Calculated properties

crystal & space group & system & theory & remark & mean density of states in a window of roughly ±0.4 eV centred on E$_{F}$ [states/eV per atom] \\
\hline
Ca$_{5}$F$_{2}$N$_{4}$Ta & Amm2, No. 38 & neutral nitrogen vacancy ($\mathrm{V_{N}}$) (5-fold site), 36 atoms/cell & r2SCAN+SOC & doubtful: a missing or small moment may come from starting with too little spin, or none & 0.192 \\